DFT results

formula; space group; system; functional; remark; result
monoclinic HfO2; -; point defect Pd_Hf, total magnetic moment 1 μB for q = -3 and 0 μB for q = -4; DFT-r2SCAN; "it has rearranged away from the named sites; a lower electronic state was found; one vibration describes it poorly; the host also self-traps holes; such values missed their lab check"; FWHM at 0 K of the luminescence from hole capture by a centre of charge -4 0.39 eV
glassy In2O3; -; reaction In-O + HF → In-F + H-O of one molecule with one In-O bond, attack at the In of one InO6 unit, on a typical 2.18 Å bond whose leaving O is shared by 4 In at 102°, 104° and 128° to it; PBE0-D3(BJ) on r2SCAN+rVV10 geometries; "a learned potential made the glass; the molecule falls apart with no barrier"; calculated Eg(Γ) of the product cell 2.67 eV
decomposition of surface-bound CH3C(C)CC(CH3)CHO to surface-bound CH3C(C)CC(CH3)CO and hydrogen adatom on Ru(10-11); -; -; harmonic transition-state theory on RPBE//rev-vdW-DF2; -; "log10 of the rate constant of the forward reaction in s⁻¹ at 200 °C 12.4; log10 of the rate constant of the forward reaction in s⁻¹ at 300 °C 12.6; log10 of the rate constant of the forward reaction in s⁻¹ at 400 °C 12.7; log10(k_rev/s⁻¹) at 300 °C, per site at unit coverages 7.2"
bare RuAl(110) surface; -; "surface Ru atom (bonded to H, 6 Al and 4 Ru; 0.1 Å above the adsorbate-free surface's top heavy atom; one of 2 alike) beside intact adsorbed GaEt3, adsorbed at an areal density of 1.00/nm²"; RPBE ΔSCF on r2SCAN+rVV10 geometries; "its lab check passed, but had no case like this; partly dissociated, with a bond stretched by over 18%; its calibration, in a metal, may not carry over; at best metastable, as a reacted form is lower"; Ru 3d5/2 BE (vs. EF, one-point calibration to experiment) 278.60 eV
amorphous InGaZnO4 with a low mass density of 4.75 g cm⁻³; -; O atom (bonded to 1 In, 1 Ga and 2 Zn at 1.93 to 2.17 Å), defect-free, melt-quenched sample 7; HSE06 on r2SCAN geometries; "such values missed their lab check; a learned potential made the glass"; ¹⁷O quadrupole coupling C_Q (eQV_zz/h) 2.70 MHz
amorphous mixed oxide of indium, gallium and zinc in the atomic proportions 3:2:1; -; "Ga atom (neighbours O at 1.82, 1.85, 1.87 and 1.88 Å; nearest metal In at 3.04 Å), defect-free, melt-quenched sample 1"; LAK ΔSCF on r2SCAN geometries; "not checked against measurements; a learned potential made the glass"; Ga 2p BE shift vs. mean Ga BE of the defect-free film -0.03 eV
CH3C(CH2)NH2* → CH2C(CH2)NH2* + H* on the Al-terminated θ-CuAl2(001) surface; -; -; rev-vdW-DF2; not checked against measurements; reaction energy for separately adsorbed reactants and products 0.64 eV
thermal ALD cycle Mo(CH2CHCH2)4/purge/CH3CH2I/purge/H2/purge for Mo growth on Mo(110); -; doses: 10 Pa for 2 s then 100 Pa for 10 s then 100 Pa for 10 s, with 5 s purges; a mean-field microkinetic model on optB88-vdW//rev-vdW-DF2 (worse than guessing on published processes); "this model missed its lab check; the precursor already loosens a ligand as it lands; the model has no sink for the precursor's carbon, so any that stays limits growth; no growth of Mo, with solid C favoured; that may be false, as this functional puts deposition too far uphill"; "net Mo gain per ALD cycle at a substrate temperature of 200 °C 0.00 atoms/nm²; net Mo gain per ALD cycle at a substrate temperature of 300 °C 0.00 atoms/nm²; net Mo gain per ALD cycle at a substrate temperature of 400 °C 0.00 atoms/nm²"
a-SiO2 carrying 1.4 free OH nm⁻²; -; reaction Si* + ZrCl4(g) → [1 Zr in Si's place]* + SiCl4(g) at a top Si atom (originally bonded to 4 O), simulation cell with a 1.45 nm² cross-section parallel to the surface; rev-vdW-DF2//r2SCAN+rVV10; "not checked against measurements; one patch of a glass that a learned potential made; the site is in a strained three-membered ring; the surface is metastable, as it has a lower form"; reaction energy for the conversion step 0.79 eV
gas-phase reaction Hf(CF3)(OMe)3 → Hf(OMe)3 + CF3; -; -; a collision-limit estimate on ωB97M(2)//PBE0-D3(BJ); not checked against measurements; "log10 of an upper bound on the high-pressure rate constant in s⁻¹ at 200 °C -16.1; log10 of an upper bound on the high-pressure rate constant in s⁻¹ at 300 °C -9.7; log10 of an upper bound on the high-pressure rate constant in s⁻¹ at 400 °C -5.1"
ScGe2; Cmcm, orthorhombic; r²SCAN geometry, c < a < b setting; HSE06 + Boltzmann transport with a constant relaxation time; "the same calculation in r2SCAN missed its lab check on Hall coefficients for a constant mean free path; a component's sign depends on the scattering that is assumed; so anisotropic that a polycrystal's value can lie far from the mean"; "initial slope dρ_H/dB of the ordinary Hall resistivity for B ∥ a at 295 K (negative if electron-like) 0.284 ×10⁻¹⁰ m³/C; ordinary Hall coefficient for B ∥ b and ωcτ ≪ 1 at 295 K (RH < 0 for electrons) -0.248 ×10⁻¹⁰ m³/C; 295 K low-field ordinary Hall coefficient (B along c, electrons negative, holes positive) 1.48 ×10⁻¹⁰ m³/C; ordinary ⟨RH⟩ (295 K, B → 0, orientation average) 0.507 ×10⁻¹⁰ m³/C"
sinoite (Si2N2O); -; Al_Si–V_O center, charge 0, spin 1/2, about C1 symmetry, nucleus: Al with 3 N at 1.79 to 1.80 Å, part of the defect, 3.14 Å from the atom with the most spin; DFT-HSE06; "this charge is never the stable one; the isotropic part lacks core polarization"; "²⁷Al isotropic hyperfine coupling constant 66.6 MHz; axial part b of the aluminum-27 hyperfine interaction (A∥ = A_iso + 2b) 12.0 MHz"
ferroelectric LiNbO3; -; point defect Ta_Li, growth conditions chosen to minimise the dopant's formation energy, chemical potentials of -2.05 eV (Ta) and -2.02 eV (Li) referenced to the elements; r2SCAN with HSE06 band edges; not checked against measurements; "formation energy E_f of the defect with charge +4 for a Fermi level at the top of the valence band -14.60 eV; formation energy E_f of the defect with charge +2 for a Fermi level at the top of the valence band -6.09 eV; formation energy ΔEf with the Fermi level at the center of the bandgap -4.54 eV"
monoclinic ZrO2; -; point defect V_O, charge state +1, total spin 1/2, O site with CN = 3 (avg. O–Zr 2.09 Å), point group ≈ C1; DFT-HSE06; -; "N↑ − N↓ summed over all O atoms 0.32 electrons; N↑ − N↓ summed over all Zr atoms 0.68 electrons"
β-Si3N4(0001) surface terminated with 6.0 OH nm⁻² and 6.0 NH nm⁻²; -; reaction O-H* + RuCp2 → O-Ru(C5H5)* + CpH (RuCp2 = bis(cyclopentadienyl)ruthenium), supercell area 1.50 nm², p_gas = 10 Pa; transition-state theory on HSE06-D3(BJ)//r2SCAN+rVV10; "r2SCAN+rVV10 missed its lab check on sticking probabilities; the slab has a lower form"; "Ea(from adsorbed state, 250 °C) in the Arrhenius rate law 1.97 eV; log10 of the surface reaction rate constant relative to the adsorbed state, k in s⁻¹, T = 250 °C -6.4; decadic logarithm of the reverse reaction rate constant, k in s⁻¹, at 250 °C 7.9; log10 of the probability of reaction per gas-surface collision at 250 °C -19.1"
Ge-doped m-ZrO2 (P21/c), 6.25 cat% Ge; -; σ = 0, single SQS configuration, Zr30Ge2O64; r2SCAN+rVV10; -; "average transverse effective charge Z*T of Ge 4.47 e; average transverse effective charge Z*T of Zr 5.28 e; average transverse effective charge Z*T of O -2.62 e"
polycrystalline gold line, fcc, with a 0.5 nm non-conducting liner; -; aspect ratio 2, 295 K, diffuse walls, grain length = line width; PBEsol + a Boltzmann-Landauer line model; "not checked against measurements; some of the line model's inputs missed their lab checks; the grain boundaries' resistance may not be converged; the grain boundaries' resistance may depend on the cell"; "resistance per unit length for a 8 nm wide trench 1320 Ω/μm; resistance per unit length for a 10 nm wide trench 669 Ω/μm; resistance per unit length for a 15 nm wide trench 204 Ω/μm; resistance per unit length for a 20 nm wide trench 91.0 Ω/μm; resistance per unit length for a 50 nm wide trench 8.29 Ω/μm"
Al/1H-WSe2 free-standing monolayer with one Se2 double vacancy, both Se atoms of a column removed (one Al atom); -; -; rev-vdW-DF2 on r2SCAN+rVV10 geometries; "not checked against measurements; assumes that the spin changes freely"; permeation barrier across the sheet, referenced to the landing site 1.84 eV
CH2CH(ads) on W(110); -; -; rev-vdW-DF2; -; "q_Bader(ads) -1.07 e; ΔΦ upon adsorption (1 adsorbate per 1.14 nm²) -0.33 eV; maximum harmonic vibrational wavenumber of the adsorbate 2950 cm-1"
CH4 on clean Si(100)-p(2×2) with buckled dimers; -; molecular adsorption, coverage 0.85 nm⁻²; RPA@PBEsol//r2SCAN+rVV10; the same calculation in CCSD(T)-corrected RPA+rSE missed its lab check; adsorbate binding energy Eb (more negative = stronger binding) -0.11 eV
amorphous mixed oxide of indium, gallium and zinc in the atomic proportions 1:2:1; -; Ga atom (bonded to 5 O at 1.90 to 2.02 Å), defect-free, melt-quenched sample 4; HSE06 on r2SCAN geometries; "such values missed their lab check; a learned potential made the glass"; ⁷¹Ga quadrupole coupling constant (C_Q) -14.4 MHz
the gas-phase dissociative electron attachment e⁻ + HfF4(NH3) → HfF3(NH3)⁻ + F; -; -; B2GP-PLYP-D3(BJ)//ωB97X-D3(BJ); not checked against measurements; 0 K thermochemical limit for the reaction 6.32 eV
gaseous Si(O)Me2; -; name: dimethyloxosilicon; ωB97M-V//ωB97X-D3(BJ); -; "Si(3p) character of the attached electron's orbital at the anion's equilibrium geometry 39 %; O(2p) character of the attached electron's orbital at the anion's equilibrium geometry 18 %; Si(3s) character of the attached electron's orbital at the anion's equilibrium geometry 14 %; H(1s) character of the attached electron's orbital at the anion's equilibrium geometry 7 %; C(2p) character of the attached electron's orbital at the anion's equilibrium geometry 4 %; share of the attached electron's orbital in the relaxed anion not accounted for by the isolated atoms' occupied shells 15 %"
hydrogen-terminated Si(001)-2×1 surface, in-plane strain −1.5% (positive = tensile); -; neutral As atom on Si's site, cell cross-section 2.29 nm² parallel to the surface; r2SCAN+rVV10; -; "⟨d(As–host)⟩ for the bonds of As in the top atomic layer 2.41 Å; mean As–host bond length d_avg at a site in the second atomic layer 2.41 Å; mean length of the As atom's bonds to the host (in the third atomic layer (between the dimer rows)) 2.44 Å; mean length of the As atom's bonds to the host (in the third atomic layer (under a dimer row)) 2.39 Å; mean length of the As atom's bonds to the host (in the fourth atomic layer (between the dimer rows)) 2.43 Å; mean length of the As atom's bonds to the host (in the fourth atomic layer (under a dimer row)) 2.38 Å"
zircon-type HfSiO4; -; point defect V_O, charge -1, spin 1/2, about Cs symmetry, nucleus: Hf with 7 O at 2.14 to 2.76 Å, with the most spin; DD-PBE0 on HSE06 geometries; this charge is never the stable one; Voronoi spin population of the atom 0.392 electrons
Si27C18O45H54 model of organosilicate glass (SiCOH) with a methyl-to-silicon ratio of 2:3; -; reaction Si-CH3 + NH3 → Si-NH2 + CH4 of one molecule with one Si-CH3 bond, one bond chosen for product stability, 1.83 Å long, coordination 3 O + 1 C at the attacked Si and 3 H + 1 Si at the leaving C, angles to the bond at that C 110°, 111°, 113°; PBE0-D3(BJ) on r2SCAN+rVV10 geometries; "the same calculation in r2SCAN+rVV10 missed its lab check on reaction energies; the glass is a bond-switching model"; ΔE_rxn (vs. free molecule + empty glass, by-product removed to the gas phase, negative = favourable) -0.75 eV
bare Cu(111); -; "reaction Hf(NMe2)4 → C8H23HfN4* + H* (by C-H scission; Hf(NMe2)4 = tetrakis(dimethylamido)hafnium) at a full inhibitor layer of benzotriazole (bound by benzotriazole → C6H4N3* + ½ H2; 4.7 per nm²), less one molecule per cell,, 1.48 nm² cell"; r2SCAN+rVV10; "not checked against measurements; the inhibitors move aside, over an unknown barrier"; "transition-state energy relative to the separated reactants 0.84 eV; activation barrier relative to the adsorbed state 1.50 eV; reaction energy before product desorption, relative to the separated reactants -0.37 eV"
dissociation of adsorbed CN into C and N adatoms on the Si-terminated TaSi2(10-12) surface; -; -; harmonic transition-state theory on r2SCAN+rVV10//rev-vdW-DF2; "the same calculation in rev-vdW-DF2 missed its lab check on barriers; the surface itself rearranges"; "log10 of the rate constant of the forward reaction in s⁻¹ at 200 °C 2.3; log10 of the rate constant of the forward reaction in s⁻¹ at 300 °C 4.1; log10 of the rate constant of the forward reaction in s⁻¹ at 400 °C 5.4; log10(k_rev/s⁻¹) at 300 °C, per site at unit coverages -0.4"
gas-phase reaction PMe2(NHtBu) → PMe2 + NHtBu; -; -; a collision-limit estimate on ωB97M-V//PBE0-D3(BJ); not checked against measurements; "log10 of an upper bound on the high-pressure rate constant in s⁻¹ at 200 °C -15.6; log10 of an upper bound on the high-pressure rate constant in s⁻¹ at 300 °C -9.4; log10 of an upper bound on the high-pressure rate constant in s⁻¹ at 400 °C -5.0"
gaseous PtOCl2⁺; -; doublet, cation of: dichlorooxoplatinum; ωB97X-D3(BJ); -; "Pt partial atomic charge (Hirshfeld) 0.79 e; O partial atomic charge (Hirshfeld) -0.01 e; per-atom Cl Hirshfeld charge 0.11 e; Pt Hirshfeld spin population 0.34; O Hirshfeld spin population 0.69; per-atom Cl Hirshfeld spin population -0.02"
amorphous In-Ga-Zn oxide (In:Ga:Zn = 1:1:2); -; "Zn atom (bonded to 4 O; 3.92 Å from the defect) at an O vacancy (charge +2; the missing O was bonded to 1 In, 1 Ga and 2 Zn; nearest metals Zn at 1.7 Å, In at 2.3 Å, Ga at 2.5 Å, Zn at 3.1 Å and Zn at 3.3 Å)"; LAK on r2SCAN geometries; "such values missed their lab check; a learned potential made the glass; includes a lasting rearrangement of the glass"; ⁶⁷Zn quadrupolar coupling constant C_Q -14.3 MHz
electron-impact ion-pair formation from gas-phase TaO2F giving TaO2⁺ and F⁻; -; -; PBE0-D3(BJ)//ωB97X-D3(BJ); not checked against measurements; 0 K thermochemical limit for the reaction 11.32 eV